First-principles data

Compound, Symmetry, System, Method, Remark, Magnetic moment per atom [Bohr magnetons per atom], experiment
SnVPt2Se8, P2/m, -, LDA, -, 0.10, -
Ti7In4, R-3m, +1% uniaxial strain along [0001], BEEF-vdW, doubtful, 0.16, -
Co5Au, "Cmmm, No. 65", cell parameters taken from Pd5Au, r²SCAN, -, 1.65, -
FeNi7B4, "Cmm2, No. 35", under +3% shear between [001] and [010], GGA-PBEsol, -, 0.15, -
Mn2Sn, P-62m, spins alternating (0001) planes, r²SCAN, -, 0.04, Mn2Sn (P63/mmc): saturation moment per atom = 0.9 μB
MnCu14Sn, "P4/mmm, No. 123", cell parameters taken from MnNi14Sn, HSE, -, 0.29, -
U2NBiS2, "P-4m2, No. 115", -, PBEsol+SOC, doubtful, 0.56, -
MnRu5Si4, P4/mmm, -, r²SCAN+SOC, not the ground state, 0.38, -
KMoBr6, R-3m, -, AM05, -, 0.12, -
C8H32B6CrO2, "P21/c, No. 14", under 4.5 GPa pressure, DD-PBE0, "not the ground state; doubtful: the run may have ended in a false, metastable or unconverged electronic or spin state", 0.04, -
La4Ni3PtO10, P-1, -, HSE, -, 0.22, -
Co8Pt, "I4/mmm, No. 139", -, HSE, "doubtful: the cells may differ in a second way, such as a distortion that only some of them made, so their differences needn't come from the stated change", 1.83, -